Simulation summary

p(2×2) asymmetric-dimer reconstruction of clean Si(100), Cl atom (in Cl2Si; bonded to Si; one of 2 alike) of the adsorbed product of the step SiCl3* → SiCl2* + Cl* (earlier: Si2Cl6 dissociates at its bond to SiCl3; SiCl3 = trichlorosilyl), adsorbed at an areal density of 0.85/nm²
functional: PBEsol ΔSCF on r2SCAN+rVV10 geometries
remark: its lab check passed, but had no case like this; the product may have lower forms
Cl 2p3/2 binding energy (referenced to the vacuum level of the adsorbate-free surface, calibrated to one measured line): 204.14 eV

non-crystalline Y2Si2O7, one Ne atom, lowest-energy interstitial site of one cell, centre 2.57 Å from the nearest pristine host atom, shortest contact with the host Ne···O 2.63 Å
functional: PBE0-D3(BJ) on r2SCAN+rVV10 geometries
remark: not checked against measurements; a learned potential made the glass
ΔE_sol (free gas → dissolved state, negative if exothermic): 0.06 eV

a-In-Ga-O (cation ratio In:Ga = 1:5), O atom (neighbours Ga at 1.85 Å (which has 4 O), Ga at 1.88 Å (4 O), Ga at 1.97 Å (4 O); 2.48 Å from the defect) at an O vacancy (charge +2; the missing O was bonded to 4 Ga; nearest metals Ga at 2.1 Å, Ga at 2.3 Å, Ga at 2.4 Å, Ga at 2.7 Å and Ga at 3.1 Å)
functional: LAK ΔSCF on r2SCAN geometries
remark: not checked against measurements; a learned potential made the glass; includes a lasting rearrangement of the glass; without the cell's charged background, about 0.2 eV higher per unit of positive charge
O 1s BE shift vs. mean O BE of the defect-free film: 0.82 eV

[Fe(C2O4)(OH)(H2O)3]⁻(aq), octahedral, quintet, ligand bound by 2 carboxyl O; ligand, in any protonation state: oxalate
functional: B3LYP-D4/C-PCM with no outer waters
r(O–H) for the most positive H: 0.970 Å
E_ZPE: 285.7 kJ/mol
coordination number of the Fe center: 6

p(2×2) asymmetric-dimer reconstruction of clean Ge(100), O atom (in MoO2; bonded to Mo, and to Ge of the surface) of the adsorbed product of the step MoO2Cl* → MoO2* + Cl* (earlier: MoO2Cl2 dissociates at its bond to Cl), adsorbed at an areal density of 0.78/nm²
functional: r2SCAN+rVV10
remark: the product may have lower forms
bond distance R(O–Mo): 1.88 Å
interatomic distance of the O-Ge bond (adsorbate to substrate): 1.87 Å
z − z(top heavy atom of the adsorbate-free surface): 1.0 Å

surface decomposition of CH3F* to CH3* + F* on the Si termination of Mo5Si3(110)
functional: optB88-vdW//rev-vdW-DF2
remark: not checked against measurements
reaction energy with each species adsorbed separately: -1.92 eV

Mo2C (Pbcn), vacancy-mediated Nb diffusion, replacing molybdenum, paired with a molybdenum vacancy, with a < c < b
functional: r²SCAN
remark: not checked against measurements; activation energies built on it missed their lab check
activation energy for migration in the [100] direction: 2.55 eV
upper bound on the migration barrier for three-dimensional diffusion: 2.76 eV
peak energy of the highest impurity–vacancy exchange step, measured from the most strongly bound impurity–vacancy pair: 2.21 eV

one Cl atom on free-standing monolayer H-phase MoS2 with a single S → O substitution in the upper S layer, at the saddle point for passage through the sheet
functional: r2SCAN+rVV10
remark: bonds of the sheet break open; new bonds form within the sheet
guest height above the sheet's central plane: -0.17 Å
QTAIM charge of Cl: -0.51 e
Cl magnetic moment integrated in the PAW sphere: 0.01 μB
d_min(guest Cl–sheet Mo): 2.25 Å
largest atomic shift in the 2D host lattice: 1.46 Å
substrate deformation energy: 8.03 eV

CuCl(s) (F-43m), etch reaction CuCl(s) + 2 PMe3(g) → CuCl(PMe3)2(g)
functional: ωB97M-V//r2SCAN+rVV10
remark: only r2SCAN+rVV10 has a lab check's verdict
overall reaction energy per atom removed: -0.64 eV

ZrSi2 (Cmcm), free-standing 0.59 nm diameter [100] nanowire, 6 atoms per repeat, as Zr2Si4
functional: RPBE on rescaled r2SCAN geometries
remark: this method missed its lab check on elements' work functions
Φ: 3.70 eV

bare RuAl(110), ordered monolayer of the phosphonic acid C11H23O3P (R-PO(OH)2 → RPO3H* + ½ H2, R = undec-10-enyl), 3.99 molecules per nm², 1 per cell
functional: rev-vdW-DF2
remark: not checked against measurements; r2SCAN+rVV10's magnetism here may be an artefact
monolayer formation energy per molecule from the uncoated substrate and the vapor (negative values favorable): -2.71 eV
grafting energy per unit area from the vapour onto the ungrafted surface (negative = favourable): -10.8 eV/nm²
work function Φ of the uncoated substrate: 4.95 eV

bare GaN(10-10), C atom (in CH3Ga; bonded to 3 H and Ga) of reacted GaMe3 (split into CH3Ga (on Ga and N) and 2 × CH3 (on Ga)), coverage 1.01 per nm²
functional: r2SCAN ΔSCF on r2SCAN+rVV10 geometries
remark: its lab check passed, but had no case like this; other products may be lower
C 1s binding energy (referenced to the vacuum level of the adsorbate-free surface, calibrated to one measured line): 289.76 eV